According to PBEsol+U+V, CsCoCl3 (cesium cobalt chloride) (Pm-3m, No. 221) (element: Co) has a mean U by linear response of 6.51 eV, a mean V to the ligands by linear response of 0.38 eV and a d share of the valence-band top by PBEsol+U+V of 1 %.

At the PBEsol+U+V level, LiMnFe2O4 (lithium manganese iron oxide) (P1, No. 1) (element: Fe) shows a mean U by linear response of 6.20 eV, a mean V to the ligands by linear response of 0.80 eV and a d share of the valence-band top by PBEsol+U+V of 35 %.

According to PBEsol+U+V, O'3-NaNiO2 (C2/m, No. 12) (element: Ni) has a mean U by linear response of 9.01 eV, a mean V to the ligands by linear response of 1.04 eV and a d share of the valence-band top by PBEsol+U+V of 14 %.

According to PBEsol+U+V, Ni2O(SO4) (I41/amd, No. 141) (element: Ni) has a mean U by linear response of 7.80 eV, a mean V to the ligands by linear response of 0.98 eV and a d share of the valence-band top by PBEsol+U+V of 14 %.

At the PBEsol+U+V level, CoVSiO5 (Cc, No. 9) (element: V) shows a mean U by linear response of 6.43 eV, a mean V to the ligands by linear response of 1.23 eV and a d share of the valence-band top by PBEsol+U+V of 16 %.

According to PBEsol+U+V, Li2CoTcO4 (C2) (element: Tc) has a mean U by linear response of 4.43 eV, a mean V to the ligands by linear response of 0.87 eV and a d share of the valence-band top by PBEsol+U+V of 25 %.

According to PBEsol+U+V, CoTiO3 (cobalt titanium oxide) (R-3, No. 148) (element: Co) has a mean U by linear response of 7.73 eV, a mean V to the ligands by linear response of 0.93 eV and a d share of the valence-band top by PBEsol+U+V of 16 %.

At the PBEsol+U+V level, ZnFe3O6 (zinc iron oxide) (R3, No. 146) (element: Fe) shows a mean U by linear response of 6.61 eV, a mean V to the ligands by linear response of 1.19 eV and a d share of the valence-band top by PBEsol+U+V of 12 %.

At the PBEsol+U+V level, β-MnO2 (element: Mn) shows a mean U by linear response of 7.71 eV, a mean V to the ligands by linear response of 1.44 eV and a d share of the valence-band top by PBEsol+U+V of 0.0 %.

At the PBEsol+U+V level, Rb3CrO4 (rubidium chromium oxide) (P21, No. 4) (element: Cr) shows a mean U by linear response of 6.67 eV, a mean V to the ligands by linear response of 1.99 eV and a d share of the valence-band top by PBEsol+U+V of 31 %.

At the PBEsol+U+V level, Rb2NiMnCl6 (rubidium nickel manganese chloride) (P4/mmm, No. 123) (element: Ni) shows a mean U by linear response of 6.74 eV, a mean V to the ligands by linear response of 0.36 eV and a d share of the valence-band top by PBEsol+U+V of 3 %.

According to PBEsol+U+V, Fe2O(PO4) (I41md, No. 109) (element: Fe) has a mean U by linear response of 6.94 eV, a mean V to the ligands by linear response of 1.15 eV and a d share of the valence-band top by PBEsol+U+V of 33 %.